Computed values

We ran r2SCAN on cubic SrTiF6 [Fm-3m, #225] (remark: has imaginary modes; without LO-TO splitting) and found that its ω_max(Γ) is 643 1/cm. When NaY3SiS7 [P63] is calculated with r2SCAN (remark: without LO-TO splitting), the ω_max(Γ) is 551 1/cm. When monoclinic Na2Mn2S3 [C2/c, #15] is calculated with r2SCAN (remark: without LO-TO splitting), the ω_max(Γ) is 347 1/cm. When α-Cu(IO3)2 is calculated with r2SCAN (remark: without LO-TO splitting), the ω_max(Γ) is 794 1/cm. When orthorhombic Sr2ZnP2 [Cmc21, #36] is calculated with r²SCAN+rVV10 (remark: without LO-TO splitting), the ω_max(Γ) is 280 1/cm. We ran r2SCAN on Ti4NbC4 [I4/m] (remark: without LO-TO splitting) and found that its ω_max(Γ) is 672 1/cm. When trigonal Nb3ICl7 [P3m1, #156] is calculated with r²SCAN+rVV10 (remark: without LO-TO splitting), the ω_max(Γ) is 369 1/cm. When cubic Mg6HfO8 [Fm-3m, #225] is calculated with r2SCAN (remark: without LO-TO splitting), the ω_max(Γ) is 698 1/cm. We ran r2SCAN on orthorhombic KNaSnF6 [Pna21, #33] (remark: without LO-TO splitting) and found that its ω_max(Γ) is 588 1/cm. When Bi4Ti3O12 [I4/mmm] is calculated with r2SCAN (remark: has imaginary modes; without LO-TO splitting), the ω_max(Γ) is 833 1/cm. When monoclinic V2MoO8 [C2/m, #12] is calculated with r2SCAN (remark: has imaginary modes; without LO-TO splitting), the ω_max(Γ) is 967 1/cm. When orthorhombic Nd2NiO4 [Cmce, #64] is calculated with r²SCAN+U (remark: without LO-TO splitting), the ω_max(Γ) is 711 1/cm. We ran r2SCAN on ZnGeTeO6 [P312] (remark: without LO-TO splitting) and found that its ω_max(Γ) is 710 1/cm. When monoclinic Rb2LiVCl6 [C2/m, #12] is calculated with r²SCAN+U (remark: without LO-TO splitting), the ω_max(Γ) is 359 1/cm. When orthorhombic RbPSe2S [Immm, #71] is calculated with r²SCAN+rVV10 (remark: without LO-TO splitting), the ω_max(Γ) is 519 1/cm. We ran r²SCAN+rVV10 on C12H24INaO6 [R-3] (remark: without LO-TO splitting) and found that its ω_max(Γ) is 3118 1/cm.